Relaxed structures from a DFT study of an ordered monolayer of the amine C12H27N (R-NH2 → RNH2*, R = dodecyl) on bare Nb(110)

They can include metastable forms, forms that only their symmetry keeps from distorting, and reference structures, such as a clean host or a free molecule. Many lattices were held, and may come from another functional. Learned potentials proposed many of the starting structures, and made any amorphous part.

A slab (24 C, 54 H, 2 N and 20 Nb atoms), relaxed in rev-vdW-DF2 with the first 10 atoms held:
100
Lattice="2.8527 8.0686 0 -3.8036 2.6895 0 0 0 42" pbc="T T F"
Nb -1.902 1.345 1
Nb -2.853 4.034 1
Nb 0 4.034 1
Nb -0.951 6.724 1
Nb 1.902 6.724 1
Nb 0 0 3.329
Nb -0.951 2.69 3.329
Nb -1.902 5.379 3.329
Nb 0.951 5.379 3.329
Nb 0 8.069 3.329
Nb -1.898 1.347 5.636
Nb -2.85 4.017 5.63
Nb 0.014 4.051 5.636
Nb -0.955 6.728 5.64
Nb 1.898 6.737 5.655
Nb -0.892 2.667 7.791
Nb -1.895 5.374 7.809
Nb 0.013 8.067 7.821
Nb -0.017 0.017 8.058
Nb 0.915 5.424 8.056
H -2.216 2.603 10.211
N -3.24 2.576 10.38
N 0.91 5.137 10.417
H 0.453 4.214 10.472
H -1.884 7.668 10.55
H -0.586 9.683 10.686
H 0.324 1.868 10.975
H 0.496 7.11 11.001
C 0.219 0.864 11.431
C 0.37 6.087 11.412
H -0.719 5.907 11.482
H -0.85 0.743 11.683
H -1.645 3.577 12.365
H 2.133 6.11 12.649
C -2.701 3.434 12.671
C 1.039 5.979 12.78
H -2.763 2.404 13.078
H 0.905 4.956 13.182
H 0.802 2.775 13.341
H 0.589 8.018 13.363
C -3.06 4.441 13.762
C 0.537 7.001 13.802
H -0.533 6.818 14.021
H -0.312 1.61 14.064
H -1.105 4.496 14.693
H 2.415 7.137 14.86
C -2.161 4.349 14.995
C 1.347 6.97 15.099
H -2.214 3.323 15.411
H 1.294 5.954 15.538
H -2.471 6.381 15.663
H 0.937 9.009 15.707
C -2.527 5.357 16.084
C 0.905 7.992 16.147
H 0.218 2.522 16.378
H -0.154 7.814 16.419
H -0.582 5.425 17.035
H -0.023 0.057 17.126
C -1.64 5.274 17.325
C 1.771 7.956 17.406
H -1.693 4.25 17.747
H 1.737 6.938 17.843
H -1.453 1.925 18.038
H -1.97 7.309 17.981
C -2.022 6.287 18.406
C 1.361 8.973 18.47
H 0.723 3.445 18.694
H 0.303 8.806 18.754
H -3.36 3.702 19.438
H -0.082 6.369 19.367
C -0.615 0.85 19.722
C -1.14 6.214 19.653
H -1.19 5.19 20.075
H 2.195 7.897 20.151
H -1.478 8.247 20.311
H -0.962 2.885 20.373
C -1.53 7.223 20.733
C -1.016 1.862 20.795
H 1.213 4.379 21.015
H -2.077 1.705 21.07
H 0.406 7.294 21.701
H -2.89 4.626 21.779
C -0.655 7.146 21.984
C -0.149 1.786 22.053
H -0.713 6.124 22.407
H -0.208 0.763 22.475
H -0.97 9.18 22.639
H -0.463 3.819 22.709
C -0.544 2.798 23.128
C -1.039 8.16 23.062
H 1.703 5.328 23.336
H -1.611 2.661 23.385
H 0.899 8.205 24.067
H -2.427 5.526 24.166
C -0.166 8.061 24.313
C 0.307 2.691 24.393
H -0.264 7.069 24.786
H 0.201 1.696 24.858
H 0.016 3.442 25.144
H -0.444 8.817 25.064

A slab (24 C, 54 H, 2 N and 20 Nb atoms), relaxed in rev-vdW-DF2 with the first 10 atoms held:
100
Lattice="-6.6563 2.6895 0 -0.9509 -5.3791 0 0 0 42" pbc="T T F"
Nb -2.853 -4.034 1
Nb -6.656 -1.345 1
Nb -3.804 -1.345 1
Nb -0.951 -1.345 1
Nb -4.755 1.345 1
Nb -4.755 -2.69 3.329
Nb -1.902 -2.69 3.329
Nb -5.705 0 3.329
Nb -2.853 0 3.329
Nb 0 0 3.329
Nb -2.858 -4.035 5.654
Nb -0.94 -1.358 5.651
Nb -6.674 -1.333 5.659
Nb -3.808 -1.347 5.653
Nb -4.754 1.343 5.656
Nb -4.783 -2.671 7.836
Nb -2.827 -0.029 7.821
Nb -0.001 -0.008 7.847
Nb -1.923 -2.695 8.075
Nb -5.715 0.026 8.081
H -4.386 0.346 10.306
H -2.416 -4.02 10.385
N -2.012 -3.069 10.42
N -5.41 0.284 10.473
H -1.035 -3.161 10.72
H -6.427 -3.034 10.683
H -2.539 -1.139 11.035
H -5.57 -0.592 10.988
H -3.844 -2.329 11.073
H -0.3 -1.154 11.179
C -5.856 1.463 11.243
C -2.774 -2.185 11.32
C -5.398 1.494 12.699
H -4.292 1.524 12.74
C -2.507 -2.394 12.809
H -1.413 -2.394 12.986
H -6.595 -1.753 12.996
H -2.869 -3.39 13.132
H -2.841 -0.31 13.23
H -5.696 0.553 13.204
H -0.428 -0.016 13.367
C -6.932 -2.7 13.467
H -4.249 -1.33 13.536
C -3.148 -1.291 13.648
C -6.557 -2.693 14.949
H -5.455 -2.687 15.053
C -2.781 -1.328 15.129
H -1.679 -1.329 15.233
H -6.81 -0.567 15.258
H -3.023 0.796 15.432
H -5.944 1.738 15.413
H -1.593 -4.213 15.622
H -3.127 -2.278 15.581
C -7.146 -1.516 15.724
H -4.463 -0.15 15.815
C -3.359 -0.148 15.907
C -6.771 -1.512 17.206
H -5.669 -1.514 17.307
C -2.971 -0.132 17.384
H -1.868 -0.131 17.474
H -7.009 0.617 17.496
H -4.157 -3.38 17.657
H -7.116 -2.454 17.675
H -1.794 -3.016 17.88
H -3.31 -1.07 17.866
C -0.691 -3.013 17.974
H -4.647 1.06 18.052
C -3.543 1.062 18.143
C -6.964 -0.305 19.453
H -5.861 -0.305 19.548
C -3.154 1.09 19.62
H -3.002 -4.285 19.71
H -0.539 -0.863 19.725
H -4.342 -2.158 19.885
H -7.306 -1.242 19.933
H -1.984 -1.799 20.113
H -3.491 0.153 20.106
C -0.882 -1.799 20.21
H -5.785 -3.097 20.273
C -4.682 -3.093 20.373
C -0.504 -1.766 21.691
H -6.058 0.916 21.792
H -1.67 -5.012 21.941
C -4.307 -3.053 21.854
H -3.205 -3.055 21.958
H -4.531 -0.92 22.085
H -0.855 -2.695 22.183
H -2.172 -0.552 22.329
C -1.072 -0.559 22.434
H -3.705 1.399 22.35
H -5.983 -1.841 22.465
C -4.885 -1.843 22.583
C -0.693 -0.532 23.913
H -6.256 2.19 24.043
C -4.523 -1.799 24.066
H -3.431 -1.758 24.207
H -1.058 -1.434 24.433
H -1.119 0.344 24.428
H -4.889 -2.697 24.591
H -4.959 -0.919 24.565

A slab (24 C, 54 H, 2 N and 20 Nb atoms), relaxed in rev-vdW-DF2 with the first 10 atoms held:
100
Lattice="-6.6563 2.6895 0 -0.9509 -5.3791 0 0 0 42" pbc="T T F"
Nb -2.853 -4.034 1
Nb -6.656 -1.345 1
Nb -3.804 -1.345 1
Nb -0.951 -1.345 1
Nb -4.755 1.345 1
Nb -4.755 -2.69 3.329
Nb -1.902 -2.69 3.329
Nb -5.705 0 3.329
Nb -2.853 0 3.329
Nb 0 0 3.329
Nb -2.862 -4.016 5.646
Nb -3.787 -1.354 5.663
Nb -6.649 -1.338 5.653
Nb -0.946 -1.341 5.654
Nb -4.754 1.353 5.653
Nb -0.98 -5.338 7.82
Nb -5.677 0.003 7.841
Nb -2.852 0.028 7.844
Nb -4.742 -2.702 8.078
Nb -1.87 -2.685 8.077
H -6.123 -2.805 10.273
N -1.847 -2.265 10.408
H -1.394 -1.337 10.379
N -5.103 -2.849 10.48
H -2.841 -2.108 10.615
H -4.278 0.478 10.747
H -4.886 -1.977 10.984
H -1.498 -4.191 11.146
H -6.785 -0.389 11.264
C -3.875 1.343 11.315
H -3.734 -4.195 11.359
C -1.224 -3.15 11.407
H -5.575 1.545 12.629
C -4.478 1.417 12.716
C -1.628 -2.841 12.848
H -2.724 -2.679 12.885
H -4.592 -0.712 13.101
H -5.056 -3.053 13.231
H -1.17 -1.889 13.182
H -1.659 -4.924 13.39
H -3.075 0.032 13.625
C -4.17 0.194 13.582
C -1.271 -3.973 13.808
H -6.829 -1.406 13.861
H -5.816 0.528 14.946
C -4.728 0.327 15
H -2.926 -3.58 15.139
C -1.84 -3.785 15.212
H -4.932 -1.788 15.42
H -4.283 1.221 15.48
H -1.107 -0.512 15.628
H -1.394 -2.885 15.681
C -4.485 -0.891 15.893
H -3.399 -1.093 15.959
C -1.619 -4.996 16.115
H -7.192 -2.514 16.204
H -6.142 -0.482 17.223
C -5.063 -0.721 17.299
H -2.353 0.783 17.408
C -2.226 -4.832 17.505
H -5.341 -2.827 17.711
H -4.595 0.159 17.782
H -1.565 -1.558 17.895
H -1.77 -3.953 18.003
C -4.881 -1.944 18.198
H -3.803 -2.179 18.292
C -1.104 -0.682 18.393
H -6.684 1.767 18.491
H -6.561 -1.512 19.493
C -5.487 -1.765 19.591
H -2.79 -0.257 19.68
C -1.716 -0.509 19.782
H -4.86 1.514 19.997
H -5.017 -0.892 20.085
H -2.039 -2.61 20.179
H -1.248 0.363 20.279
C -5.337 -2.992 20.49
H -4.265 -3.248 20.591
C -1.565 -1.739 20.674
H -0.492 -1.994 20.771
H -7.019 -2.538 21.775
C -5.95 -2.807 21.878
H -3.243 -1.293 21.964
C -2.173 -1.555 22.064
H -5.356 0.479 22.272
H -5.471 -1.943 22.379
H -2.523 -3.646 22.467
H -1.696 -0.685 22.559
C -4.872 1.339 22.774
H -3.806 1.069 22.875
C -2.034 -2.785 22.961
H -0.966 -3.054 23.052
H -6.557 1.797 24.084
C -5.488 1.539 24.158
H -3.701 -2.307 24.285
C -2.634 -2.579 24.351
H -5.939 -3.02 24.7
H -5.404 0.631 24.777
H -2.119 -1.766 24.888
H -2.557 -3.488 24.969

A slab (12 C, 27 H, 1 N and 12 Nb atoms), relaxed in rev-vdW-DF2 with the first 6 atoms held:
52
Lattice="0.9509 5.3791 0 -3.8036 2.6895 0 0 0 42" pbc="T T F"
Nb -1.902 1.345 1
Nb -2.853 4.034 1
Nb 0 4.034 1
Nb 0 0 3.329
Nb -0.951 2.689 3.329
Nb -1.902 5.379 3.329
Nb -1.901 1.349 5.681
Nb -2.862 4.024 5.684
Nb 0.009 4.053 5.657
Nb -0.917 2.743 7.84
Nb -1.891 5.39 7.861
Nb 0.932 5.358 8.115
H -2.833 3.653 10.34
N -3.613 2.98 10.456
H -0.626 0.85 10.732
H -1.636 6.631 11.029
H -0.196 3.322 11.214
C -2.334 7.355 11.492
C 0.258 3.917 12.03
H -2.765 2.465 12.337
H -0.507 4.65 12.352
H -2.357 5.029 12.917
H -0.835 1.474 13.164
C -3.149 5.737 13.227
C -0.487 2.257 13.864
H -1.352 2.929 14.026
H -2.687 6.384 13.998
H -2.988 3.706 15.079
H -0.463 5.272 15.108
C -0.106 1.618 15.201
C -0.255 6.117 15.795
H -1.197 6.699 15.849
H 0.155 2.419 15.921
H -1.219 3.842 17.13
H -2.782 7.688 17.143
C 0.079 5.579 17.186
C -1.026 4.711 17.79
H -1.972 5.288 17.81
H -0.666 1.052 17.864
H -2.006 2.487 19.183
H 0.236 3.64 19.186
C -0.707 4.221 19.203
C -1.815 3.371 19.823
H -2.762 3.947 19.824
H -0.507 5.094 19.854
H -0.559 2.335 21.244
C -1.504 2.91 21.248
H -1.87 6.547 21.247
C -2.62 2.063 21.859
H -3.562 2.634 21.923
H -1.316 3.794 21.884
H -2.365 1.726 22.876

A slab (12 C, 27 H, 1 N and 12 Nb atoms), relaxed in rev-vdW-DF2 with the first 6 atoms held:
52
Lattice="0.9509 5.3791 0 -3.8036 2.6895 0 0 0 42" pbc="T T F"
Nb -1.902 1.345 1
Nb -2.853 4.034 1
Nb 0 4.034 1
Nb 0 0 3.329
Nb -0.951 2.689 3.329
Nb -1.902 5.379 3.329
Nb -2.842 4.049 5.662
Nb 0 4.037 5.684
Nb -0.959 6.711 5.678
Nb -3.761 2.723 7.846
Nb -0.946 2.677 7.862
Nb -1.94 5.377 8.115
H -0.677 5.958 10.348
N -1.61 5.528 10.462
H -1.474 4.572 10.808
H -2.832 7.185 10.804
H -0.326 2.326 11.176
C -2.438 6.332 11.389
C 0.233 2.826 11.996
H -1.816 6.752 12.204
H -0.464 3.529 12.486
H -2.421 3.769 12.6
H 0.053 5.731 13.004
C -3.109 4.507 13.05
C -0.448 1.059 13.726
H -2.526 5.046 13.822
H -1.248 1.774 13.994
H -2.953 2.357 14.767
H -0.444 4.017 14.897
C -0.021 0.31 14.99
C -0.177 4.829 15.601
H -3.471 3.734 15.74
H -1.094 5.441 15.716
H -1.119 2.506 16.877
H -2.679 6.327 16.858
C 0.195 4.23 16.957
C -0.903 3.352 17.56
H -1.843 3.935 17.621
H 0.437 5.049 17.662
H 0.383 2.229 18.892
C -0.555 2.816 18.948
H -0.908 6.464 18.917
C -1.655 1.956 19.571
H -2.599 2.534 19.6
H -0.332 3.668 19.62
H -0.373 0.894 20.95
C -1.319 1.467 20.981
H -1.685 5.104 20.967
H -1.122 2.339 21.631
C -1.472 5.986 21.595
H -2.412 6.554 21.69
H -1.196 5.626 22.598

A slab (12 C, 27 H, 1 N and 12 Nb atoms), relaxed in rev-vdW-DF2 with the first 6 atoms held:
52
Lattice="0.9509 5.3791 0 -3.8036 2.6895 0 0 0 42" pbc="T T F"
Nb -1.902 1.345 1
Nb -2.853 4.034 1
Nb 0 4.034 1
Nb 0 0 3.329
Nb -0.951 2.689 3.329
Nb -1.902 5.379 3.329
Nb -2.843 4.043 5.675
Nb 0.001 4.037 5.684
Nb -0.961 6.708 5.67
Nb -0.959 2.66 7.849
Nb -3.775 2.691 7.87
Nb -1.906 5.389 8.107
H -1.907 4.159 10.529
N -1.789 5.183 10.464
H 0.289 5.308 10.63
H -2.655 5.608 10.823
H -1.535 1.365 11.159
C -0.6 5.64 11.21
C -0.493 5.144 12.649
H -3.089 2.585 12.68
H -0.536 4.034 12.663
H -1.361 5.49 13.242
C -0.14 0.235 13.299
H -0.102 1.344 13.279
H -1.591 2.528 14.715
C -2.802 7.816 14.734
H -2.86 6.709 14.756
C -2.427 2.886 15.349
H -2.368 3.993 15.325
H 0.161 5.483 15.361
C -2.222 2.399 16.782
H -0.057 2.465 16.754
H -1.342 6.672 16.809
H -3.051 2.766 17.418
C -0.887 2.835 17.387
H -0.816 3.941 17.357
C -0.687 2.354 18.823
H -2.326 5.128 18.81
H -0.755 1.248 18.853
C -3.164 5.488 19.438
H -3.103 6.594 19.412
H -1.522 2.721 19.451
H -3.002 3.898 20.901
C -2.967 5.006 20.875
H -0.809 5.146 20.879
H -0.013 2.658 21.497
C -1.657 5.487 21.502
H -1.628 6.593 21.471
C -1.471 5.008 22.94
H -1.484 3.906 22.996
H -0.513 5.352 23.363
H -2.279 5.381 23.59

A slab (24 C, 54 H, 2 N and 28 Nb atoms), relaxed in rev-vdW-DF2 with the first 14 atoms held:
108
Lattice="-9.509 2.6895 0 -0.9509 -5.3791 0 0 0 42" pbc="T T F"
Nb -2.853 -4.034 1
Nb -9.509 -1.345 1
Nb -6.656 -1.345 1
Nb -3.804 -1.345 1
Nb -0.951 -1.345 1
Nb -7.607 1.345 1
Nb -4.754 1.345 1
Nb -7.607 -2.69 3.329
Nb -4.755 -2.69 3.329
Nb -1.902 -2.69 3.329
Nb -8.558 0 3.329
Nb -5.705 0 3.329
Nb -2.853 0 3.329
Nb 0 0 3.329
Nb -2.85 -4.033 5.679
Nb -6.658 -1.356 5.653
Nb -3.782 -1.354 5.664
Nb -0.946 -1.356 5.656
Nb -9.517 -1.348 5.669
Nb -7.619 1.348 5.671
Nb -4.772 1.338 5.658
Nb -4.756 -2.719 7.841
Nb -5.708 -0.06 7.839
Nb -8.562 -0.04 7.84
Nb -0.034 -0.025 7.84
Nb -2.864 0 7.872
Nb -7.607 -2.692 8.056
Nb -1.889 -2.645 8.116
H -2.921 -3.496 10.391
N -7.574 -3.073 10.369
H -7.424 1.655 10.384
H -6.732 -3.64 10.548
N -2.128 -2.834 10.468
H -1.319 -3.4 10.76
H -5.954 -0.901 10.861
H -8.413 -1.247 10.962
H -3.122 -1.064 11.006
H -0.701 -0.552 11.097
C -7.729 -2.01 11.387
C -2.425 -1.785 11.476
C -6.408 -1.361 11.763
C -1.171 -1.068 11.96
H -5.697 -2.139 12.103
H -8.202 -2.424 12.296
H -2.946 -2.233 12.346
H -0.43 -1.814 12.315
H -7.328 0.442 12.519
H -4.843 0.868 12.478
H -3.164 -4.712 12.738
H -10.227 -1.476 12.816
C -6.61 -0.328 12.868
C -1.477 -0.082 13.092
C -5.325 0.353 13.333
C -1.189 -4.746 13.633
H -7.095 -0.81 13.739
H -4.601 -0.417 13.662
H -9.946 -2.811 13.938
H -1.974 -0.622 13.923
H -7.266 -3.284 14.149
H -4.798 -2.771 14.132
H -2.226 -3.062 14.518
H -9.281 0.189 14.47
C -5.571 1.34 14.472
C -1.463 -3.809 14.81
C -5.267 -3.325 14.97
H -4.519 -4.074 15.293
C -9.718 -0.394 15.304
H -6.042 0.803 15.318
H -1.907 -4.386 15.645
H -8.949 -1.141 15.586
H -6.316 -1.626 15.801
H -3.864 -1.043 15.813
C -5.554 -2.363 16.123
H -8.301 1.868 16.133
H -1.239 -1.41 16.21
C -0.464 -2.151 16.489
C -4.321 -1.623 16.639
H -6.016 -2.926 16.957
H -3.555 -2.359 16.951
C -8.721 1.274 16.969
H -7.94 0.534 17.234
H -0.891 -2.733 17.329
H -5.41 0.037 17.498
H -2.96 0.657 17.509
H -8.266 -1.839 17.826
C -4.632 -0.688 17.808
H -1.197 -5.137 17.897
C -8.976 2.193 18.165
C -3.413 0.07 18.333
H -5.078 -1.275 18.634
H -2.638 -0.655 18.648
C -8.679 -2.45 18.652
H -7.892 -3.187 18.906
H -9.399 1.599 18.999
H -5.454 -3.649 19.185
H -2.989 -3.032 19.224
H -7.283 -0.167 19.538
C -3.733 1.002 19.502
H -9.733 -0.827 19.615
C -8.938 -1.554 19.864
C -3.454 -3.634 20.023
C -7.69 -0.809 20.337
H -4.189 0.414 20.321
H -2.692 -4.341 20.39
H -6.894 -1.515 20.63
H -9.339 -2.171 20.69
H -3.706 -2.953 20.851
H -7.903 -0.168 21.207

A slab (24 C, 54 H, 2 N and 28 Nb atoms), relaxed in rev-vdW-DF2 with the first 14 atoms held:
108
Lattice="4.7545 10.7582 0 -3.8036 2.6895 0 0 0 42" pbc="T T F"
Nb -1.902 1.345 1
Nb -2.853 4.034 1
Nb 0 4.034 1
Nb -0.951 6.724 1
Nb 1.902 6.724 1
Nb 0.951 9.413 1
Nb 3.804 9.413 1
Nb 0 0 3.329
Nb -0.951 2.689 3.329
Nb -1.902 5.379 3.329
Nb 0.951 5.379 3.329
Nb 0 8.069 3.329
Nb 2.853 8.069 3.329
Nb 1.902 10.758 3.329
Nb -2.856 4.052 5.615
Nb 0.968 9.4 5.638
Nb -0.012 4.061 5.673
Nb -0.967 6.737 5.68
Nb 1.898 6.724 5.657
Nb 3.822 9.396 5.671
Nb 2.855 12.088 5.675
Nb -3.772 2.707 7.821
Nb -0.947 2.726 7.818
Nb -0.004 8.099 7.842
Nb -1.935 5.407 7.884
Nb 2.875 8.048 7.855
Nb 0.903 5.41 8.112
Nb 1.955 10.679 8.074
H 2.158 12.105 10.27
N 2.098 11.077 10.378
N 0.98 5.563 10.467
H 1.895 6.042 10.463
H 4.126 10.723 10.742
H 1.306 3.513 10.829
H 0.29 6.271 10.751
H 1.174 10.867 10.774
H 2.954 8.506 10.907
H -1.116 3.936 11.198
C 3.168 10.622 11.291
C 0.98 4.405 11.399
C 2.956 9.2 11.777
H 0.801 8.937 11.903
C -0.391 4.148 12.011
H 1.715 4.573 12.211
H 3.222 11.291 12.168
H 3.82 8.937 12.418
H 0.004 2.079 12.478
H -0.741 5.065 12.527
C 1.674 8.995 12.588
H 1.962 6.86 12.806
H -2.448 2.469 12.938
C -0.344 2.987 13.005
H 1.501 9.87 13.246
C 1.735 7.734 13.447
H -0.389 7.341 13.541
C -1.677 2.704 13.701
H 0.423 3.198 13.778
H 2.591 7.82 14.147
H -2.031 3.62 14.211
C 0.46 7.469 14.241
H 3.558 11.41 14.213
H 0.838 5.358 14.54
H 1.062 11.792 14.617
C -1.591 1.558 14.712
H 0.213 8.359 14.853
C 0.56 6.243 15.145
H -1.552 5.786 15.186
C 1.836 11.975 15.391
H -0.843 1.813 15.488
H 2.258 9.876 15.709
C -0.729 5.949 15.909
H 1.391 6.387 15.864
H 1.48 12.847 15.971
H -0.299 3.857 16.251
H -0.175 10.261 16.304
C 1.935 10.753 16.305
H -1.02 6.841 16.499
H -2.718 4.224 16.818
C -0.621 4.741 16.835
C 0.638 10.417 17.041
H 2.739 10.92 17.049
H 1.025 8.305 17.314
C -1.924 4.423 17.566
H 0.184 4.918 17.575
H 0.325 11.285 17.652
C 0.755 9.182 17.935
H -1.454 2.347 17.96
H 2.437 6.071 18.023
H -2.258 5.315 18.129
H 4.653 10.76 18.434
C -1.818 3.233 18.517
H 1.598 9.319 18.64
C -0.517 8.873 18.726
H -0.15 6.755 18.941
C -3.138 2.888 19.207
H -1.048 3.444 19.286
H 3.034 7.051 19.366
C -0.407 7.615 19.588
H 2.07 11.548 19.601
H 1.262 4.482 19.695
H 0.307 1.08 19.77
C 1.723 12.443 20.143
H 0.44 7.727 20.289
C -1.682 7.306 20.372
H 0.754 12.202 20.607
H -2.312 1.879 20.956
H -1.578 6.385 20.968
H 1.87 5.437 21.064

A slab (24 C, 54 H, 2 N and 28 Nb atoms), relaxed in rev-vdW-DF2 with the first 14 atoms held:
108
Lattice="0 8.0686 0 -6.6563 2.6895 0 0 0 42" pbc="T T F"
Nb -1.902 1.345 1
Nb -5.705 4.034 1
Nb -2.853 4.034 1
Nb 0 4.034 1
Nb -3.804 6.724 1
Nb -0.951 6.724 1
Nb -4.755 9.413 1
Nb 0 0 3.329
Nb -3.804 2.689 3.329
Nb -0.951 2.689 3.329
Nb -4.755 5.379 3.329
Nb -1.902 5.379 3.329
Nb -5.705 8.069 3.329
Nb -2.853 8.069 3.329
Nb -5.682 4.011 5.648
Nb -1.896 1.341 5.663
Nb -2.859 4.035 5.663
Nb -6.644 6.718 5.659
Nb -3.821 6.748 5.656
Nb -0.959 6.731 5.67
Nb -4.76 9.417 5.66
Nb -0.868 2.645 7.799
Nb -1.941 5.406 7.816
Nb -4.74 5.362 7.879
Nb -2.912 8.1 7.885
Nb -6.614 10.738 7.911
Nb -3.819 2.664 8.079
Nb -5.732 8.109 8.082
H -2.425 3.515 10.268
H -2.475 1.874 10.352
N -3.074 2.717 10.365
H -1.507 5.487 10.355
H -5.843 6.862 10.443
N -6.068 7.869 10.432
H -5.296 8.349 10.91
H -5.472 4.038 11.029
C -0.703 5.425 11.124
H -0.459 7.563 11.265
H -4.027 4.963 11.448
C -3.798 2.825 11.65
H -2.827 7.137 11.716
H -4.446 1.938 11.752
C -4.636 4.089 11.756
H -0.945 4.575 11.79
C -0.725 6.714 11.929
H -3.078 2.793 12.494
C -2.11 6.939 12.539
H -0.324 2.62 12.66
H -6.618 9.354 12.732
H -2.449 6.006 13.03
H -5.611 6.392 12.971
H -1.854 0.953 13.078
C -5.153 4.288 13.179
C -6.108 5.469 13.327
H -4.292 8.431 13.397
H -5.668 3.367 13.518
C -2.163 8.073 13.56
H -4.295 4.426 13.868
C -3.544 8.24 14.193
H -1.806 3.949 14.289
H -1.418 7.882 14.359
H -0.468 5.07 14.579
H -3.845 7.284 14.665
H -3.297 2.243 14.772
C -6.587 5.668 14.764
C -0.924 4.126 14.937
H -5.739 9.726 15.024
H -0.393 2.04 15.128
C -3.618 9.358 15.232
H -5.709 5.847 15.416
C -5.01 9.535 15.837
H -3.277 5.245 15.938
H -2.89 9.151 16.041
H -1.95 6.381 16.22
H -5.327 8.587 16.313
H -4.774 3.547 16.379
C -1.385 4.299 16.384
C -2.392 5.431 16.578
H -0.551 0.298 16.651
H -1.828 3.349 16.742
C -5.09 2.6 16.858
H -0.502 4.483 17.027
C -6.482 2.778 17.463
H -4.734 6.556 17.605
H -4.361 2.41 17.67
H -0.149 7.205 17.923
H -3.392 7.679 17.864
H -6.249 4.851 18.038
C -2.842 5.595 18.029
C -3.838 6.735 18.233
H -2.023 1.553 18.314
H -3.288 4.647 18.386
C -6.557 3.895 18.504
H -1.955 5.773 18.669
C -1.289 1.368 19.122
H -5.82 3.694 19.308
H -6.112 8.003 19.272
H -1.589 8.482 19.593
H -4.711 9.049 19.601
H -1.103 3.465 19.693
C -4.27 6.914 19.688
C -5.204 8.105 19.89
H -4.762 5.988 20.038
C -1.366 2.496 20.149
H -3.37 7.036 20.32
H -2.378 2.591 20.573
H -5.525 8.201 20.939
H -0.669 2.32 20.984
